Calculated properties

Y3VO6 [Cmc21, orthorhombic] was studied in r2SCAN+U (remark: the magnetic order is undecided), where its maximum on-site magnetic moment equals 1.45 Bohr magnetons, its Js equals 0.17 T and its FM stabilisation energy against the most favourable competing order equals 0.0 meV per magnetic atom. Within r2SCAN+rVV10, LuSc2 [Cmcm, orthorhombic] is found to have an area-averaged γ of the equilibrium crystal shape (ECS) of 1.40 J m⁻², a flatness of the minimum-surface-energy crystal shape of 1.012, a degree of elongation of the equilibrium particle shape of 1.01, a Wadell sphericity of the Wulff polyhedron of 0.96 and a nanoparticle formation energy (size 5 nm) of 0.296 eV/atom. Within DFT (r2SCAN), Ra2HoSbO6 [Fm-3m] is found to have an E_f of -2.90 eV/atom. Na2ZrTe3 [C2/m, monoclinic] was studied in DFT (r2SCAN), where its bulk modulus B0 equals 29 GPa. Within DFT (r2SCAN), a gamma′-trinickel aluminide(110) slab [Pm-3m, cubic] (slab: large) is found to have a H2O adsorption energy using the regularized-restored SCAN (r²SCAN) functional of -0.63 eV, a NH3 adsorption energy using the regularized-restored SCAN (r²SCAN) functional of -1.08 eV and a r2SCAN adsorption energy difference (H2O minus NH3) of 0.45 eV. a PrBi2O4Cl(001) slab [P4/mmm, tetragonal] was studied in band alignment in G0W0 (on r2SCAN's bands) (remark: 4f levels left out), where its IP (G0W0) equals 8.00 eV, its EA (G0W0) equals 5.41 eV, its Ev(CdTe) − Ev (G0W0, lowest-energy facet) equals 1.71 eV, its minimum carrier injection barrier from CdTe in G0W0 equals -0.92 eV and its conduction-band discontinuity ΔEC with respect to CdTe (one-shot GW, lowest-energy surface) equals -0.92 eV. LaAuO3 [Pbcm, orthorhombic] was studied in DFT (r2SCAN), where its elastic shear modulus equals 51 GPa and its elastic modulus equals 133 GPa. Within a fit to the RPA's screening (on r2SCAN's bands), Cs2Sn2O3 [I213, cubic] is found to have a screening parameter of 1.18 Å⁻¹. Sn3Bi2Sb6 [R-3m, rhombohedral] was studied in HSE06 with spin-orbit coupling, where its Eg(HSE06) − Eg(HSE06+SOC) equals 0.00 eV. a MnP-type molybdenum monoarsenide(101) slab was studied in DFT (r2SCAN), where its work function Φ equals 4.68 eV. InAl2P3 [Cc, monoclinic] was studied in HSE06+D3, where its volume per atom equals 21.3 Å^3/atom. a TbRh2Ge2(001) slab [I4/mmm, tetragonal] was studied in DFT (r2SCAN), where its surface energy γ equals 1.28 J m⁻².